{"compound": "bulk crystalline BaF2", "space_group": "Fm-3m", "system": "etch reaction BaF2(s) + 2 pyridine(g) → BaF2(py)2(g) (py = pyridine)", "method": "ωB97M-V//r2SCAN+rVV10", "remark": "only r2SCAN+rVV10 has a lab check's verdict", "overall reaction energy per removed atom [eV]": 2.66}
{"compound": "O on N's site with added H near the interface of Si3N4 on the polar faces of Al0.25Ga0.75N", "system": "4.1 Å from interface 1 on the Al0.25Ga0.75N side, metal-face Al0.25Ga0.75N(0001) in contact with Si3N4", "method": "DFT-r2SCAN", "remark": "one site in one model; shallow levels aren't counted; the passivant doesn't stay bonded at the defect; its depth differs with its charge", "energetically favoured charge state with EF at the top of the Al0.25Ga0.75N valence band [e]": 2, "stable charge state for the Fermi level at the Al0.25Ga0.75N conduction band minimum [e]": 0.00}
{"compound": "monoclinic ZrO2", "system": "complex formed by a C dopant on an O site and a La dopant on a Zr site, charge 0, spin 1/2, on the O site with 4 Zr at a mean 2.21 Å, about C1 symmetry, nucleus: O with 1 C at 1.39 Å and 3 Zr at 2.23 to 2.45 Å, 1.39 Å from the atom with the most spin", "method": "r2SCAN on HSE06 geometries", "nuclear quadrupole coupling constant of ¹⁷O [MHz]": -6.79, "Voronoi spin population of the atom [electrons]": 0.185}
{"compound": "initially clean a-InGaZnO4 carrying 1.7 HF per square nanometre", "system": "recoil ejection of F from the surface, fluorine at a depth of 0.36 Å from the slab's highest atom, attached through 1 F–Ga bond, recoiling perpendicularly outward, 0 K, 1.16 nm² cell", "method": "HSE06 on r2SCAN geometries", "remark": "not checked against measurements; a learned potential made the glass", "neutral F removal energy at frozen geometry [eV]": 5.59}
{"compound": "gas-phase reaction BMe2(SiH3) → BMe2 + SiH3", "method": "a collision-limit estimate on PBE0-D3(BJ)", "remark": "not checked against measurements", "log10 of the upper-bound first-order rate constant (s⁻¹) in the high-pressure limit at 200 °C": -18.8, "log10 of the upper-bound first-order rate constant (s⁻¹) in the high-pressure limit at 300 °C": -12.3, "log10 of the upper-bound first-order rate constant (s⁻¹) in the high-pressure limit at 400 °C": -7.8}
{"compound": "protolytic elimination of CH3OH from Hf(CH3O)4 + CH3CH2OH to form Hf(CH3CH2O)(CH3O)3 in the gas phase", "method": "ωB97M-V//ωB97X-D3(BJ)", "Eckart tunneling correction factor for the highest transition state at 100 °C": 1, "Eckart tunneling correction factor for the highest transition state at 200 °C": 1, "Eckart tunneling correction factor for the highest transition state at 300 °C": 1, "Eckart tunneling correction factor for the highest transition state at 400 °C": 1}
{"compound": "near-interface Ga dangling bond (3 × N back bonds) with NH2 added, SiO2 on polar GaN faces", "system": "in the GaN, 0.7 Å away from interface 1 with SiO2, gallium face (0001)", "method": "DFT-r2SCAN", "remark": "one site in one model; a lower structure may be missing; the passivant also bonds to other atoms; its depth differs with its charge; the same calculation in HSE06 missed its lab check", "(+2/0) charge transition level above the VBM of GaN [eV]": 0.07}
{"compound": "diamond (C)", "system": "complex formed by N on a lattice site and Si on a lattice site, charge -1, Cs symmetry, local vibrational mode: the 2nd highest of 2", "method": "HSE06 at r2SCAN's lattice", "harmonic vibrational wavenumber [cm^-1]": 1401}
{"compound": "am-In2O3", "system": "In atom (bonded to 5 O; to 6 O without the defect; 2.36 Å from the defect) at an O vacancy holding two H (charge +2; as one H on metal and a hydroxyl; the missing O was bonded to 4 In; nearest metals In at 2.1 Å, In at 2.1 Å, In at 2.4 Å, In at 2.6 Å and In at 3.5 Å)", "method": "HSE06 on r2SCAN geometries", "remark": "such values missed their lab check, which had only other elements; a learned potential made the glass", "¹¹⁵In quadrupolar coupling constant C_Q [MHz]": 137}
{"compound": "short-circuited TiN(111)/Al0.67Sc0.33N(0001)/TiN(111) capacitor with a wurtzite film and Ti-terminated electrodes", "system": "8 cation planes thick, ordered alloy with zigzag chains of the rarer cation, rock-salt TiN strained to fit the film, abrupt single-domain model, with 1/3 H added for each outermost cation at its top interface, polarized toward the top interface", "method": "TASK on r2SCAN+rVV10 geometries", "remark": "not checked against measurements; the electrode is strained by up to 5.6%", "electron barrier shift ΔΦe at the upper interface (nonstoichiometric minus stoichiometric) [eV]": -0.35}
{"compound": "HCOOH* → CHOH* + O* on Ru(10-15) precovered with 8.9 CO/nm²", "system": "surface cell area 1.35 nm²", "method": "RPBE//rev-vdW-DF2", "remark": "the layer rearranges into a higher form than its reference, and a lower one may exist; the barrier may be too high, as the path starts above the reactants' lowest state; the search may have missed a lower arrangement of the layer; the reactant is unbound in this method, so this means little", "transition-state energy relative to the adsorbed reactant [eV]": 1.77}
{"compound": "aqueous cleavage of the Sn-O bond of Sn(OH)3-OSn(OH)2CH3 (a cluster model of a tin-oxo resist) by HF with H3O⁺", "system": "route starting with metal binding of the new group, in 1 M pre-associated etchant with 3 extra explicit solvent waters", "method": "LC-ωPBE-D3(BJ)/SMD//B3LYP-D4", "remark": "this method missed its lab check; includes the metal's uptake of water; the metal may hold too few waters; forms with a further bridge, which can be much lower, were left out", "free energy of TS1 (Sn–F formation with H transfer) relative to the isolated reactants at 25 °C [kJ mol⁻¹]": -47.2, "Gibbs free energy change from the separated reactants to the bond-intact intermediate bearing a new non-water ligand on the metal center at 25 °C [kJ mol⁻¹]": -117.0, "ΔG‡(TS2) with respect to the separated reactants for Sn–O bond scission at 25 °C [kJ mol⁻¹]": -70.7, "Gibbs energy ΔG of the post-reactive complex relative to the reactants at infinite separation (25 °C) [kJ mol⁻¹]": -98.0}
{"compound": "HfZrO4", "space_group": "Pc", "system": "Al on Zr's site next to C on O's site, polar orthorhombic phase, Hf and Zr in alternate (001) planes, charge +3, at a 3-fold site of O, C1 symmetry, local vibrational mode: the highest of 3", "method": "DFT-r2SCAN", "remark": "its lab check passed, but had no case like this", "harmonic isotopic shift Δν relative to ¹²C on ¹³C labeling of the defect's C atom [cm^-1]": -32.3, "change in harmonic vibrational frequency on ¹⁸O labelling of one ¹⁶O lying 1.29 Å from the C of the defect [cm^-1]": -19.7}
{"compound": "MoO2F2(ads) on Si-precovered Mo(110) with an Si areal density of 10.7 × 10^14 cm⁻²", "system": "surface cell area 1.12 nm²", "method": "RPBE//rev-vdW-DF2", "remark": "the same calculation in rev-vdW-DF2 missed its lab check on clean surfaces; the surface itself rearranges; an adsorbed state may be short-lived; it may split as it lands", "change in E_ads with respect to the pristine surface (positive = less strongly bound) [eV]": 1.38}
{"compound": "1T-HfS2", "space_group": "#164", "system": "C dopant on a Hf site", "method": "r2SCAN+rVV10 with HSE06 band edges", "remark": "a charge may not be stable; a further charge may be stable", "q_max (stable charge states) [e]": 2}
{"compound": "cubic Y2O3", "space_group": "Ia-3", "system": "F on O's site next to Hf on Y's site, charge -1, spin 1/2, on the Y site with 6 O at a mean 2.28 Å, about C1 symmetry, nucleus: F with 3 Y at 2.26 to 2.38 Å, part of the defect, 2.32 Å from the atom with the most spin", "method": "r2SCAN on HSE06 geometries", "Voronoi spin population of the atom [electrons]": 0.004}
{"compound": "a-In–Ga–Zn–O with cation ratio In:Ga:Zn = 4:2:3", "system": "O atom (bonded to 1 In, 1 Ga and 1 Zn; 2.89 Å from the defect) at an O vacancy with one H 2.2 Å away (charge -1; as H on metal; the missing O was bonded to 1 In, 1 Ga and 2 Zn; the metals nearest to the vacant site are Zn at 1.4 Å, Ga at 1.5 Å, Zn at 2.0 Å, In at 2.4 Å and Zn at 3.4 Å)", "method": "DFT-r2SCAN", "remark": "not checked against measurements; a learned potential made the glass; it may ionize in a larger cell; metals trap two of the electrons, and in HSE06 such forms are almost never as stable as charge +1; without the cell's charged background, about 0.2 eV higher per unit of positive charge; with the core hole its sign may differ", "O 1s BE shift (initial state only) vs. mean O BE of the defect-free film [eV]": 0.01, "O 1s binding energy shift without final-state effects, relative to the same atom in the absence of the defect [eV]": -0.25}
{"compound": "transition state of the gas-phase abstraction Rh(MeCp)(chd) + H → Rh(cyclo[CH2CHCHCHCHCH])(MeCp) + H2", "system": "doublet path; chd: 1,3-cyclohexadiene", "method": "ωB97X-D3(BJ)", "imaginary frequency ν‡ (absolute value) [cm^-1]": 1228, "net charge of the first reactant fragment from Hirshfeld population analysis [e]": 0.05, "summed atomic spin populations Σρ_spin of the reactant 1 fragment": 0.48}
{"compound": "SiH(SiH3)(OH)-H + HF (Si-H cleavage in water, Si cluster model)", "system": "3 extra explicit H2O, [etchant] = 1 M, associative pathway", "method": "DLPNO-CCSD(T)/CBS//B3LYP-D4 plus ωB97M-V/SMD solvation", "remark": "this method missed its lab check; in ωB97M-V/SMD it lies below a neighboring minimum, so is no barrier from that side", "first transition-state Gibbs energy referenced to infinitely separated reactants (silicon–fluorine bond formation and 2 hydrogen transfers, 25 °C) [kJ mol⁻¹]": 71.9}
{"compound": "single oxygen vacancy near the interface between (100)-oriented orthorhombic HfO2 and the amorphous Al2O3 beneath it", "system": "5.9 Å into the orthorhombic HfO2 from interface 1, at a site bonded to 3 Hf, Fermi level at the VBM of orthorhombic HfO2, against O2 molecules", "method": "DFT-HSE06", "remark": "one site in one model; not checked against measurements", "defect formation energy E_f for q = +1 [eV]": 2.34, "defect formation energy E_f for q = 0 [eV]": 6.49, "defect formation energy E_f for q = -1 [eV]": 11.79, "defect formation energy E_f for q = -2 [eV]": 16.93}
{"compound": "reaction Ta(NH3)Cp(CO)3* → TaCp(CO)3* + NH3* on N-terminated ε-TaN(10-11)", "method": "rev-vdW-DF2", "remark": "this method puts whole depositions too far uphill", "reaction energy with each species adsorbed separately [eV]": -1.46}
{"compound": "α-Al2O3", "space_group": "#167", "system": "complex formed by a C dopant on an O site and a La dopant on an Al site, charge -1, spin 1/2, about C1 symmetry, nucleus: Al with 5 O at 1.89 to 2.04 Å and 1 C at 1.96 Å, 1.96 Å from the atom with the most spin", "method": "DFT-HSE06", "remark": "the isotropic part lacks core polarization", "aluminum-27 A-tensor principal value closest to zero [MHz]": -21.4, "intermediate-magnitude principal component of A(²⁷Al) [MHz]": -26.8, "principal ²⁷Al hyperfine coupling of largest magnitude [MHz]": -27.1}
{"compound": "Ni(111) with 4.8 Cl per nm² on its terrace", "system": "etch step *NiCl + *Cl → NiCl2(g) (the Ni is an adatom, and takes Cl from the terrace), 0.83 nm² cell", "method": "rev-vdW-DF2//r2SCAN+rVV10", "remark": "not checked against measurements; another form of the site takes a further ligand with no barrier", "reaction energy excluding product desorption [eV]": -0.23, "reaction energy, final state the adsorbed product in its most stable form found [eV]": -0.47}
{"compound": "β-SiC", "system": "complex formed by an Al dopant on a Si site and a B dopant on a C site, energetically preferred configuration in each charge state", "method": "DD-r2SCAN", "remark": "not checked against measurements", "lowest principal value of the elastic dipole tensor for q = -1, EF = E_VBM (positive = expansive) [eV]": 6.5, "middle of the three eigenvalues of the elastic dipole P, charge state q = -1, Fermi level pinned at the VBM, P > 0 for expansion [eV]": 15.5, "largest principal elastic dipole component, q = -1, Fermi level referenced to and set at the VBM (positive sign for lattice dilation) [eV]": 15.5}